Simulation summary

A Ga_{Al} center in α-Al2O3 (charge -1, spin 1/2, about C3 symmetry, nucleus: O with 3 Al at 1.81 to 1.92 Å, 2.26 Å from the atom with the most spin, mean of 3 alike) was studied in HSE (remark: this charge is never the stable one), where its isotropic part of the ¹⁷O hyperfine tensor equals -53.0 MHz, its anisotropic part b of the ¹⁷O hyperfine interaction (A∥ = a_iso + 2b) equals -5.44 MHz, its ¹⁷O C_Q equals 2.41 MHz, its asymmetry parameter of the electric-field-gradient (EFG) tensor equals 0.72, its ∫(ρ↑ − ρ↓) dV over the atom's Voronoi cell equals 0.039 electrons and its integrated s spin density inside the atomic PAW sphere equals 0.006 electrons.

The (H_{i} + Al_{Si}) complex in alpha-quartz SiO2 (charge +1, spin 1/2, about C1 symmetry, nucleus: O with 1 Si at 1.67 Å and 1 Al at 1.76 Å, with the most spin) was studied in PBEsol on HSE06 geometries (remark: HSE06, which gave the structure, may spread the hole too far), where its isotropic part of the ¹⁷O hyperfine tensor equals -13.0 MHz, its anisotropic part b of the ¹⁷O hyperfine interaction (A∥ = a_iso + 2b) equals -54.2 MHz, its ¹⁷O C_Q equals -4.04 MHz and its ∫(ρ↑ − ρ↓) dV over the atom's Voronoi cell equals 0.358 electrons.

Cl on O's site in monoclinic ZrO2 [P21/c] (charge +2, spin 1/2, on the O site with 3 Zr at a mean 2.09 Å, about C1 symmetry, nucleus: O with 3 Zr at 2.06 to 2.15 Å, 2.66 Å from the atom with the most spin) was studied in HSE (remark: this charge is never the stable one), where its isotropic part of the ¹⁷O hyperfine tensor equals -4.46 MHz, its anisotropic part b of the ¹⁷O hyperfine interaction (A∥ = a_iso + 2b) equals -5.44 MHz, its ¹⁷O C_Q equals 0.55 MHz, its asymmetry parameter of the electric-field-gradient (EFG) tensor equals 0.71, its ∫(ρ↑ − ρ↓) dV over the atom's Voronoi cell equals 0.029 electrons and its integrated s spin density inside the atomic PAW sphere equals 0.001 electrons.

Within PBEsol on HSE06 geometries, Mn on Hf's site in monoclinic HfO2 [P21/c] (charge +2, spin 5/2, about C1 symmetry, nucleus: O with 1 Mn at 1.88 Å and 3 Hf at 2.18 to 2.31 Å, 1.88 Å from the atom with the most spin) is found to have an isotropic part of the ¹⁷O hyperfine tensor of 0.73 MHz, an anisotropic part b of the ¹⁷O hyperfine interaction (A∥ = a_iso + 2b) of 1.72 MHz, a ¹⁷O C_Q of -3.70 MHz and a ∫(ρ↑ − ρ↓) dV over the atom's Voronoi cell of 0.028 electrons.

Within PBEsol on HSE06 geometries, Ca on In's site in bixbyite In2O3 [Ia-3] (charge +1, spin 1, on the In site with 6 O at a mean 2.18 Å, about Ci symmetry, nucleus: O with 4 In at 2.12 to 2.25 Å, 2.73 Å from the atom with the most spin, mean of 2 alike) (remark: a lower, rearranged state exists) is found to have an isotropic part of the ¹⁷O hyperfine tensor of -1.72 MHz, an anisotropic part b of the ¹⁷O hyperfine interaction (A∥ = a_iso + 2b) of -8.53 MHz, a ¹⁷O C_Q of -2.37 MHz and a ∫(ρ↑ − ρ↓) dV over the atom's Voronoi cell of 0.106 electrons.

A Cu_{Hf} center in monoclinic HfZrO4 [Pc, monoclinic] (polar orthorhombic phase, Hf and Zr in alternate (001) planes, charge -2, spin 1/2, about C1 symmetry, nucleus: O with 2 Zr at 2.12 to 2.26 Å and 2 Hf at 2.13 to 2.25 Å, 4.45 Å from the atom with the most spin) was studied in DD-PBE0 on HSE06 geometries, where its isotropic part of the ¹⁷O hyperfine tensor equals -1.61 MHz, its anisotropic part b of the ¹⁷O hyperfine interaction (A∥ = a_iso + 2b) equals -0.76 MHz, its ¹⁷O C_Q equals -1.53 MHz and its ∫(ρ↑ − ρ↓) dV over the atom's Voronoi cell equals 0.004 electrons.

Within r2SCAN on HSE06 geometries, an Al_{Ti} center in tetragonal SrTiO3 (charge +1, spin 1, about C1 symmetry, nucleus: O with 2 Ti at 1.96 Å and 2 Sr at 2.62 to 2.71 Å, 2.71 Å from the atom with the most spin, mean of 2 alike) (remark: some of the distortion may be the host's own; in a test radical the isotropic part was over 25% off the all-electron value) is found to have an isotropic part of the ¹⁷O hyperfine tensor of -5.92 MHz and an anisotropic part b of the ¹⁷O hyperfine interaction (A∥ = a_iso + 2b) of -5.90 MHz.

Within r2SCAN on HSE06 geometries, the (V_{Si} + V_{O}) complex in tetragonal HfSiO4 [I4_1/amd, tetragonal] (charge -3, spin 1/2, about Cs symmetry, nucleus: O with 1 Si at 1.63 Å and 2 Hf at 2.19 Å, 2.19 Å from the atom with the most spin) (remark: in a test radical the isotropic part was over 25% off the all-electron value) is found to have an isotropic part of the ¹⁷O hyperfine tensor of -20.0 MHz and an anisotropic part b of the ¹⁷O hyperfine interaction (A∥ = a_iso + 2b) of -2.17 MHz.

Within DD-PBE0 on HSE06 geometries, the (H_{i} + N_{O}) complex in anatase TiO2 (charge +1, spin 1/2, about Cs symmetry, nucleus: O with 3 Ti at 1.94 to 1.96 Å, 2.9 Å from the atom with the most spin, mean of 2 alike) (remark: this charge is never the stable one) is found to have an isotropic part of the ¹⁷O hyperfine tensor of -5.19 MHz, an anisotropic part b of the ¹⁷O hyperfine interaction (A∥ = a_iso + 2b) of -5.04 MHz, a ¹⁷O C_Q of -1.24 MHz and a ∫(ρ↑ − ρ↓) dV over the atom's Voronoi cell of 0.029 electrons.

A vacancy of Y in cubic Y2O3 [Ia-3] (charge 0, spin 1/2, on the Y site with 6 O at a mean 2.28 Å, about C2 symmetry, nucleus: O with 4 Y at 2.29 to 2.31 Å, 2.87 Å from the atom with the most spin, mean of 2 alike) was studied in PBEsol on HSE06 geometries, where its isotropic part of the ¹⁷O hyperfine tensor equals -2.84 MHz, its anisotropic part b of the ¹⁷O hyperfine interaction (A∥ = a_iso + 2b) equals -4.91 MHz, its ¹⁷O C_Q equals 1.04 MHz and its ∫(ρ↑ − ρ↓) dV over the atom's Voronoi cell equals 0.030 electrons.

A F_{i} center in monoclinic InGaZnO4 [P2/m, monoclinic] (Ga and Zn ordered in rows, charge +2, spin 3/2, about Cs symmetry, nucleus: O with 1 Ga at 1.90 Å and 2 Zn at 2.03 Å, with the most spin) was studied in HSE, where its isotropic part of the ¹⁷O hyperfine tensor equals -17.8 MHz, its anisotropic part b of the ¹⁷O hyperfine interaction (A∥ = a_iso + 2b) equals -33.1 MHz, its ¹⁷O C_Q equals -9.21 MHz, its asymmetry parameter of the electric-field-gradient (EFG) tensor equals 0.22, its ∫(ρ↑ − ρ↓) dV over the atom's Voronoi cell equals 0.623 electrons and its integrated s spin density inside the atomic PAW sphere equals 0.011 electrons.

Al on Ga's site next to interstitial O in β-Ga2O3 [C2/m] (charge -1, spin 1/2, on the Ga site with 6 O at a mean 2.00 Å, about C1 symmetry, nucleus: O with 2 Ga at 1.99 to 2.00 Å and 2 O at 2.12 to 2.13 Å, part of the defect and with the most spin) was studied in PBEsol on HSE06 geometries (remark: this charge is never the stable one), where its isotropic part of the ¹⁷O hyperfine tensor equals -27.4 MHz, its anisotropic part b of the ¹⁷O hyperfine interaction (A∥ = a_iso + 2b) equals -97.9 MHz, its ¹⁷O C_Q equals -7.57 MHz and its ∫(ρ↑ − ρ↓) dV over the atom's Voronoi cell equals 0.593 electrons.

The (H_{i} + V_{Mg}) complex in cubic MgO [Fm-3m, cubic] (charge 0, spin 1/2, about C4v symmetry, nucleus: O with 6 Mg at 2.08 to 2.15 Å, 2.94 Å from the atom with the most spin, mean of 4 alike) was studied in DD-PBE0 on HSE06 geometries (remark: HSE06, which gave the structure, may spread the hole too far), where its isotropic part of the ¹⁷O hyperfine tensor equals -2.57 MHz, its anisotropic part b of the ¹⁷O hyperfine interaction (A∥ = a_iso + 2b) equals -4.23 MHz, its ¹⁷O C_Q equals -0.66 MHz and its ∫(ρ↑ − ρ↓) dV over the atom's Voronoi cell equals 0.022 electrons.

Within PBEsol on HSE06 geometries, a V_{Ge} center in α-quartz GeO2 (charge -1, spin 1/2, about C1 symmetry, nucleus: O with 2 Ge at 1.73 to 1.91 Å, part of the defect, 3.87 Å from the atom with the most spin) (remark: this charge is never the stable one; another electronic state than HSE06's) is found to have an isotropic part of the ¹⁷O hyperfine tensor of 0.04 MHz, an anisotropic part b of the ¹⁷O hyperfine interaction (A∥ = a_iso + 2b) of -0.37 MHz, a ¹⁷O C_Q of -6.10 MHz and a ∫(ρ↑ − ρ↓) dV over the atom's Voronoi cell of 0.002 electrons.

A vacancy of O next to a vacancy of Zn in wurtzite ZnO [P63mc] (charge +1, spin 1/2, about C1 symmetry, nucleus: O with 3 Zn at 1.99 to 2.00 Å, with the most spin) was studied in r2SCAN on HSE06 geometries (remark: in a test radical the isotropic part was over 25% off the all-electron value), where its isotropic part of the ¹⁷O hyperfine tensor equals -65.5 MHz and its anisotropic part b of the ¹⁷O hyperfine interaction (A∥ = a_iso + 2b) equals -78.6 MHz.

A Si_{Sn} center in tetragonal rutile SnO2 (charge +1, spin 1/2, about C2v symmetry, nucleus: O with 1 Si at 1.82 Å and 2 Sn at 2.12 to 2.14 Å, 2.64 Å from the atom with the most spin, mean of 4 alike) was studied in HSE, where its isotropic part of the ¹⁷O hyperfine tensor equals -2.71 MHz, its anisotropic part b of the ¹⁷O hyperfine interaction (A∥ = a_iso + 2b) equals -4.84 MHz, its ¹⁷O C_Q equals 6.17 MHz, its asymmetry parameter of the electric-field-gradient (EFG) tensor equals 0.47, its ∫(ρ↑ − ρ↓) dV over the atom's Voronoi cell equals 0.025 electrons and its integrated s spin density inside the atomic PAW sphere equals 0.001 electrons.